Simulation summary

1. ordered InP0.5As0.5 (P3m1): DFT (LDA) lattice constant a 4.184 Å, lattice constant c 20.66 Å